r2SCAN+rVV10 predicts that one HF molecule on free-standing graphene with a six-atom hole (one ring) whose 6 rim atoms each carry one H (in its physisorption well) has a d(COM–sheet mid-plane) of 1.78 Å, a lateral COM distance from the defect centre of 0.58 Å, an angle between the line from the molecule's F to its H and the normal that points away from the sheet of 96 degrees, a net Bader charge on the molecule of -0.02 e, a min. r(H_mol···C_sheet) of 2.40 Å and a shortest distance from the molecule's H to the sheet's H of 2.12 Å.
r2SCAN+rVV10 gives one H2O molecule on free-standing monolayer h-BN with a six-atom hole (one ring) whose 6 rim atoms each carry one H (in its physisorption well) a d(COM–sheet mid-plane) of 1.92 Å, a lateral COM distance from the defect centre of 0.69 Å, an angle between the line from the molecule's O to the mean of its H and the normal that points away from the sheet of 51 degrees, a net Bader charge on the molecule of -0.01 e, a min. r(H_mol···N_sheet) of 2.35 Å and a shortest distance from the molecule's H to the sheet's H of 2.11 Å.